DFT results

One Ne atom in amorphous Ga2O3 (at one cell's lowest site, centred 2.45 Å from the nearest atom of the undisturbed glass, closest contact Ne to O 2.57 Å, at rest) was studied in r2SCAN+rVV10 (remark: a learned potential made the glass), where its Bader charge of Ne equals -0.04 e, its largest displacement of an atom of the glass equals 0.20 Å and its strain energy of the glass equals 0.05 eV.